Computed values

Crystal & Symmetry & System & Theory & Remark & Formation energy per atom [eV atom⁻¹] & measured \\
\hline
Co4Al3Fe & P4/mmm & - & DFT (PBE) & - & -0.44 & - \\
PbGa5P4 & R3m & - & DFT (PBE) & - & -0.29 & - \\
C3Si5 & R3m & - & r2SCAN meta-GGA & doubtful: it includes the strain energy of another functional's geometry & 0.16 & - \\
Ta3WC2 & P-3m1 & P-3m1 chemical order, 25% hetero-pairs & DFT (PBE) & doubtful: it includes the strain energy of another functional's geometry & -0.51 & - \\
ZrGeO4 & P-4m2 & - & DFT (PBE) & doubtful: it includes the strain energy of another functional's geometry & -2.27 & - \\
La2Ni7AlGe2 & P2/m & - & DFT (PBE) & - & -0.49 & - \\
ordered Si0.25Ge0.75 & P-4m2 & - & DFT-LDA & - & 0.01 & - \\
TaV2N3 & P-6m2 & - & MACE-MPA-0 (machine-learned potential) & - & -0.96 & - \\
Ag3In4Bi & Pm & - & PET-OMat-S (machine-learned potential) & - & 0.01 & - \\
RuCo2MnNi4 & P-4m2 & - & DFT (PBE) & doubtful: it includes the strain energy of another functional's geometry & 0.03 & - \\
PbSi4C3Ge2 & P3m1 & - & DFT (PBE) & - & 0.14 & - \\
LuAgSe2 & P212121 & - & DFT (PBEsol) & - & -1.14 & - \\
GaSb3Se4Te2 & R3m & - & PBE+D3(BJ) & - & -0.25 & - \\
W2Mo2Ge3Si5 & Pm & - & MACE-MPA-0 (machine-learned potential) & - & -0.27 & - \\
BaCaTi2O6 & I-42m & - & DFT (PBEsol) & - & -3.20 & - \\
ordered In0.2Sc0.8N & R-3m & - & DFT (PBE) & - & -1.43 & - \\
A-type Y2O3 & P-3m1 & - & r2SCAN meta-GGA & doubtful: it includes the strain energy of another functional's geometry & -3.83 & Y2O3 (Ia-3): formation enthalpy = -1905.3 kJ/mol (298 K) \\
Ni3Pd & P-6m2 & - & DFT (PBE) & - & 0.09 & - \\
Fe7Ru & Im-3m & - & DFT (PBEsol) & - & 0.07 & - \\
HfNbN2 & P-6m2 & - & SevenNet-0 (machine-learned potential) & - & -1.41 & - \\
NbWHf2Ge8 & Pmmm & - & PET-OMAD-S (machine-learned potential) & - & -0.30 & - \\
ordered Hg0.5Zn0.5S & Cm & - & DFT (PBEsol) & doubtful: it includes the strain energy of another functional's geometry & -0.46 & - \\
IrRh4Al5 & P4/m & - & PET-OMat-S (machine-learned potential) & - & -1.06 & - \\
NaCaHfNbO6 & F-43m & - & MACE-MPA-0 (machine-learned potential) & - & -2.99 & - \\
VNbS4 & P-6m2 & - & DFT-LDA & doubtful & -1.20 & - \\
CaV4O8 & R-3m & - & r2SCAN meta-GGA & doubtful: it includes the strain energy of another functional's geometry & -2.72 & - \\
CeLiBi & F-43m & - & DFT (PBE) & - & -0.42 & - \\
CoPd2Si6 & Immm & - & DFT (PBEsol) & - & -0.40 & - \\
Mg4Sn2SiGeN8 & P1 & - & RPBE & doubtful: it includes the strain energy of another functional's geometry & -0.37 & - \\
CoRu & P63/mmc & - & DFT (PBEsol) & - & 0.19 & - \\
Rb2ReF6 & P-3m1 & - & vdW-DF-C09 & doubtful: it includes the strain energy of another functional's geometry & -2.71 & - \\
GaB2PAs2 & P3m1 & - & optB88-vdW & - & 0.03 & - \\